DFT results

hybrid DFT (HSE06) run on Ca2Al3Si4 (P21), neutral Si self-interstitial (Si_i), relative to the pure elements, supercell of 36 atoms (remark: doubtful: it includes the strain energy of another functional's geometry) finished: E_form = 2.49 eV
DFT (r2SCAN) run on CdSb6S8I4 (P-1), neutral Sb vacancy (V_Sb) (site 3 of 3), relative to the pure elements, supercell of 38 atoms (remark: doubtful: it includes the strain energy of another functional's geometry) finished: E_form = 3.35 eV
TM run on Hf2PtS3Se3, neutral S vacancy (V_S) (site 1 of 3) in a sheet, relative to the pure elements, supercell of 27 atoms (remark: doubtful: it includes the strain energy of another functional's geometry) finished: E_form = 2.11 eV
hybrid DFT (HSE06) run on Nb4GeC2Sb (P-6m2), neutral Nb vacancy (V_Nb) (site 1 of 2), relative to the pure elements, supercell of 32 atoms (remark: doubtful: it includes the strain energy of another functional's geometry) finished: E_form = 2.87 eV
DFT (r2SCAN) run on LaRhGa (P63/mmc), neutral La vacancy, 24-atom cell, from the pure elements finished: E_form = 3.84 eV
DFT (LDA) run on InAl2N3 (R3), neutral Al on the In site (Al_In) (site 2 of 2), relative to the pure elements, supercell of 24 atoms (remark: doubtful: it includes the strain energy of another functional's geometry) finished: E_form = -3.22 eV
DFT-PBEsol run on Ba2AlTe4 (P21/m), neutral Ba vacancy (V_Ba) (9-fold site), relative to the pure elements, supercell of 28 atoms (remark: doubtful) finished: E_form = 5.25 eV
mBEEF run on Pb2CdSnSe4 (R-3m), neutral Pb on the Sn site (Pb_Sn), relative to the pure elements, supercell of 32 atoms (remark: doubtful: it includes the strain energy of another functional's geometry) finished: E_form = -0.42 eV
PET-OMAD-S (machine-learned potential) run on LaAg6Al6 (C2/m), neutral La self-interstitial (La_i), relative to the pure elements, supercell of 26 atoms finished: E_form = 2.73 eV
DFT (r2SCAN) run on V2W3CN4 (P3m1), neutral C vacancy (Vac_C), relative to the pure elements, supercell of 40 atoms finished: E_form = 2.55 eV
hybrid DFT (HSE06) run on ordered In0.4Ga0.2Al0.4As (Imm2), neutral Al on the As site (Al_As) (site 1 of 5), relative to the pure elements, supercell of 30 atoms (remark: doubtful: it includes the strain energy of another functional's geometry) finished: E_form = 3.48 eV
hybrid DFT (HSE06) run on Hf2TiPt9 (P4/mmm), neutral Pt vacancy (V_Pt) (site 3 of 4), relative to the pure elements, supercell of 24 atoms (remark: doubtful: it includes the strain energy of another functional's geometry) finished: E_form = 2.61 eV
DFT (LDA) run on Y5Bi4S (I4/m), neutral S on the Bi site (S_Bi), relative to the pure elements, supercell of 30 atoms (remark: doubtful: it includes the strain energy of another functional's geometry) finished: E_form = -1.69 eV
r2SCAN+D3(BJ) run on Y3PdZn3Si2 (P31m), neutral Zn vacancy (V_Zn), relative to the pure elements, supercell of 27 atoms finished: E_form = 1.75 eV
hybrid DFT (HSE06) run on Ag2CrGaF8 (Cmmm), neutral F vacancy (V_F) (next to 1 Cr), relative to the pure elements, supercell of 24 atoms (remark: doubtful: it includes the strain energy of another functional's geometry) finished: E_form = 4.15 eV
PET-OMat-S (machine-learned potential) run on Cs2ThCl6 (P-3m1), neutral Cl self-interstitial (Cl_i), relative to the pure elements, supercell of 27 atoms finished: E_form = 0.42 eV